Computed values

Ag2CdSnS4 in No. 82
functional: HSE06
theoretical smallest direct gap: 1.47 eV

KCuSi4O9 in C2/m
functional: PBEsol
theoretical smallest direct gap: 2.86 eV

DyOCl in No. 166
functional: r2SCAN
theoretical density: 5.97 g/cm3
decomposition energy ΔEd (compound minus competing phases): -109 meV/atom

Co2Ni3Pt6 (1011) in No. 139
functional: PET-MAD
MLIP molecular adsorption energy of H2O (MLIP-relaxed structures): -0.70 eV